We ran DFT-PBE on ErPt₂Al in R3̄m (remark: 4f moments left out) and found that its magnetic moment per atom is 0.00 Bohr magnetons per atom. We ran DFT (r2SCAN) on CaV₂F₆ in Fddd and found that its magnetic moment per atom is 0.00 Bohr magnetons per atom. We ran r2SCAN+rVV10 on RbNbTeO₆ in Imma and found that its magnetic moment per atom is 0.00 Bohr magnetons per atom. We ran DFT (r2SCAN) on La2AlO3N in P4/nmm and found that its magnetic moment per atom is 0.00 Bohr magnetons per atom. When Cs₃MnBr₅ in Cmcm is calculated with DFT (r2SCAN), the magnetic moment per atom is 0.00 Bohr magnetons per atom. When LiEuAs in P6̄2m is calculated with DFT (r2SCAN), the magnetic moment per atom is 2.33 Bohr magnetons per atom. When LiScGeO₄ in P4₁22 is calculated with DFT (r2SCAN), the magnetic moment per atom is 0.00 Bohr magnetons per atom. We ran DFT (r2SCAN) on Tl₃ScF₆ in Cc and found that its magnetic moment per atom is 0.00 Bohr magnetons per atom. We ran r2SCAN+rVV10 on β-tricalcium dinitride and found that its magnetic moment per atom is 0.00 Bohr magnetons per atom. We ran r2SCAN+rVV10 on Tl₃(NO₃)Br₂ in Amm2 and found that its magnetic moment per atom is 0.00 Bohr magnetons per atom. When La2Mn3FeSi4 in P-4m2 is calculated with DFT (r2SCAN), the magnetic moment per atom is 0.27 Bohr magnetons per atom. When La₃Ru₄Sn₄ in I4̄3m is calculated with DFT (r2SCAN), the magnetic moment per atom is 0.00 Bohr magnetons per atom. We ran DFT (r2SCAN) on La₂CuCoO₆ in R3̄ and found that its magnetic moment per atom is 0.20 Bohr magnetons per atom. When KVO3 in C2/m is calculated with r2SCAN+U, the magnetic moment per atom is 0.00 Bohr magnetons per atom. When vanadium antimonate in I4₁md is calculated with DFT (r2SCAN), the magnetic moment per atom is 0.33 Bohr magnetons per atom. We ran r2SCAN+U on Ba2CoO4 in C2/m and found that its magnetic moment per atom is 0.00 Bohr magnetons per atom.